First-principles data

compound  symmetry  system  method  remark  result
AlNZr₂  R3̄m, rhombohedral  in the Zr₂InN lattice  r²SCAN  -  mean NN distance 2.497 angstrom; mean distance between the aluminum site and the 12 closest atoms 3.190 angstrom
ordered Mg₀.₄Cd₀.₆Te  I4̄m2, tetragonal  ε = +2.4% along [100], all other strain components zero  r²SCAN  -  mean NN distance 2.835 angstrom; minimum first-shell coordination distance d_min of Cd 2.853 angstrom; maximum first-shell bond length around cadmium 2.870 angstrom
BNb₂Sb  P6₃/mmc, hexagonal  in the Nb₂BAs lattice  r²SCAN  -  mean NN distance 2.367 angstrom; mean distance between the antimony site and the 6 closest atoms 2.718 angstrom
orthorhombic tungsten trioxide  Pbcn, orthorhombic  -  HSE  doubtful: two programs disagree under PBEsol  mean NN distance 1.774 angstrom; minimum first-shell coordination distance d_min of W 1.757 angstrom; maximum first-shell bond length around tungsten 2.127 angstrom
Au₃LiY₄  P4/mmm, tetragonal  +2.4% biaxial strain in (001), no Poisson relaxation  r²SCAN  -  mean NN distance 3.116 angstrom; minimum first-shell coordination distance d_min of Li 3.324 angstrom; maximum first-shell bond length around lithium 3.716 angstrom
ordered Ba₀.₈Ca₀.₂Se  I4/mmm, tetragonal  in the Ba₄CaTe₅ lattice  r²SCAN  -  mean NN distance 3.309 angstrom; mean distance between the selenium site and the 6 closest atoms 3.476 angstrom
ordered Cd₀.₅Zn₀.₅S₀.₅Se₀.₅  P4̄m2, tetragonal  in the MgZnSSe lattice  r²SCAN  -  mean NN distance 2.405 angstrom; mean distance between the cadmium site and the 4 closest atoms 2.540 angstrom
3R delafossite CuO₂Y  -  +2.4% biaxial strain in (0001), no Poisson relaxation  GGA-PBEsol  -  mean NN distance 1.941 angstrom; minimum first-shell coordination distance d_min of Cu 1.820 angstrom; maximum first-shell bond length around copper 1.820 angstrom
CuPt₅Zn₂  I4/mmm, tetragonal  in the Mg₂Pt₅Cu lattice  r²SCAN  -  mean NN distance 2.743 angstrom; mean distance between the zinc site and the 12 closest atoms 2.758 angstrom
HfZrB2  P4/mmm  on the lattice of HfZrC2  GGA-PBEsol  -  mean NN distance 2.319 angstrom; mean distance between the boron site and the 6 closest atoms 2.319 angstrom
CuTiY  P4/nmm, tetragonal  in the YScCu lattice  r²SCAN  -  mean NN distance 2.727 angstrom; mean distance between the titanium site and the 4 closest atoms 2.628 angstrom
ordered In₀.₄Sc₀.₄Al₀.₂N  R3m, rhombohedral  in the Y₂Sc₂AlN₅ lattice  r²SCAN  -  mean NN distance 2.271 angstrom; mean distance between the indium site and the 6 closest atoms 2.347 angstrom
BaPb3Se4  Cmmm  on the lattice of SrPb3Se4  HSE  -  mean NN distance 3.072 angstrom; mean distance between the barium site and the 6 closest atoms 3.162 angstrom
Ge₂Mg₃PtSi₃  P6̄2m, hexagonal  in the Mg₃PtGa₃Ge₂ lattice  r²SCAN  -  mean NN distance 2.634 angstrom; mean distance between the silicon site and the 12 closest atoms 2.888 angstrom
Cu₃S₃TaTe  R3m, rhombohedral  [0001]–[11̄00] shear strain: +3.38%  HSE  -  mean NN distance 2.358 angstrom; minimum first-shell coordination distance d_min of Cu 2.339 angstrom; maximum first-shell bond length around copper 2.888 angstrom
YLaSi2  Amm2  on the lattice of CaLaSi2  r²SCAN  -  mean NN distance 2.814 angstrom; mean distance between the yttrium site and the 7 closest atoms 3.143 angstrom
FeMnSe₂  P4̄m2, tetragonal  in the MnFeS₂ lattice  rVV10  doubtful  mean NN distance 2.388 angstrom; mean distance between the selenium site and the 4 closest atoms 2.388 angstrom
AuTiZr₂  P4/mmm, tetragonal  in the Zr₂TiCu lattice  r²SCAN  -  mean NN distance 2.932 angstrom; mean distance between the gold site and the 12 closest atoms 2.990 angstrom
Zr2VC3  Immm  on the lattice of Zr2TiC3  r²SCAN  -  mean NN distance 2.257 angstrom; mean distance between the vanadium site and the 6 closest atoms 2.249 angstrom
ZnHg2SSe2  Cmc21  on the lattice of CdHg2SSe2  r²SCAN  -  mean NN distance 2.529 angstrom; mean distance between the zinc site and the 4 closest atoms 2.475 angstrom
Co₂GeMn  Fm3̄m, cubic  -4.5% biaxial strain in (001), no Poisson relaxation  r²SCAN  -  mean NN distance 2.388 angstrom; minimum first-shell coordination distance d_min of Co 2.388 angstrom; maximum first-shell bond length around cobalt 2.388 angstrom
LiSTl  P3m1, trigonal  [0001]–[11̄00] shear strain: +2.25%  r²SCAN  -  mean NN distance 2.569 angstrom; minimum first-shell coordination distance d_min of Li 2.389 angstrom; maximum first-shell bond length around lithium 2.390 angstrom
bismuth sulfobromide (BiSBr)  P2₁/m, monoclinic  +1.6% biaxial strain in (100), no Poisson relaxation  HSE06+D3  -  mean NN distance 2.735 angstrom; minimum first-shell coordination distance d_min of S 2.594 angstrom; maximum first-shell bond length around sulfur 2.747 angstrom
Ge3SSeTe4  P3m1  on the lattice of Hf3SSeTe4  rVV10  -  mean NN distance 2.824 angstrom; mean distance between the Ge site and its first-shell neighbors 2.879 angstrom